Simulation summary

| formula | system | method | remark | result |
|---|---|---|---|---|
| gaseous Zr(NEtMe)4⁻ | doublet, anion of: tetrakis(ethylmethylamido)zirconium (TEMAZ) | ωB97X-D3(BJ) | more diffuse functions might bind the anion more; the ion is at best metastable | net Hirshfeld charge on the Zr atom 0.50 e; least positive Hirshfeld charge on one ethylmethylamido ligand -0.39 e; most positive Hirshfeld charge on one ethylmethylamido ligand -0.37 e; Zr Hirshfeld spin population 0.74; lowest Hirshfeld spin population on one ethylmethylamido ligand 0.06; highest Hirshfeld spin population on one ethylmethylamido ligand 0.08 |
| gaseous ZrCp(NH2)⁻ | doublet, anion of: amido(cyclopentadienyl)zirconium | ωB97X-D3(BJ) | a ground state's spin is unsure | net Hirshfeld charge on the Zr atom -0.14 e; sum of Hirshfeld atomic charges over the C5H5 ligand -0.50 e; Hirshfeld charge on the NH2 ligand -0.36 e; Zr Hirshfeld spin population 0.86; total Hirshfeld spin population of the C5H5 fragment 0.16; Hirshfeld-integrated spin density on the amide (NH2) ligand -0.01 |
| gaseous ZrF4 | name: zirconium tetrafluoride | ωB97X-D3(BJ) | - | net Hirshfeld charge on the Zr atom 1.06 e; Hirshfeld charge per F atom -0.27 e |
| gaseous Zr(GeH3)Cl3⁻ | doublet, anion of: trichloro(germyl)zirconium | ωB97X-D3(BJ) | - | net Hirshfeld charge on the Zr atom 0.32 e; Hirshfeld charge on the germyl ligand -0.38 e; lowest Cl Hirshfeld atomic charge -0.33 e; highest Hirshfeld charge on any Cl atom -0.30 e; Zr Hirshfeld spin population 0.82; Hirshfeld spin population on the germyl ligand 0.07 |
| gaseous ZrFCl | name: chlorofluorozirconium | ωB97X-D3(BJ) | - | net Hirshfeld charge on the Zr atom 0.54 e; net Hirshfeld charge on the F atom -0.29 e; net Hirshfeld charge on the Cl atom -0.25 e; Zr Hirshfeld spin population 1.94; F Hirshfeld spin population 0.02; Cl Hirshfeld spin population 0.04 |
| gaseous Zr(SMe)4⁺ | doublet, cation of: tetrakis(methanethiolato)zirconium | ωB97X-D3(BJ) | - | net Hirshfeld charge on the Zr atom 0.52 e; least positive Hirshfeld charge on one methanethiolato ligand 0.07 e; most positive Hirshfeld charge on one methanethiolato ligand 0.18 e; Zr Hirshfeld spin population 0.00; lowest Hirshfeld spin population on one methanethiolato ligand 0.00; highest Hirshfeld spin population on one methanethiolato ligand 0.52 |
| gaseous Zr(GeH3)Cl3 | name: trichloro(germyl)zirconium | ωB97X-D3(BJ) | - | net Hirshfeld charge on the Zr atom 0.57 e; Hirshfeld charge on the germyl ligand -0.10 e; Hirshfeld charge per Cl atom -0.16 e |
| gaseous Zr(OiPr)3⁻ | singlet, anion of: triisopropoxozirconium | ωB97X-D3(BJ) | - | net Hirshfeld charge on the Zr atom 0.14 e; Hirshfeld charge on each isopropoxo ligand -0.38 e |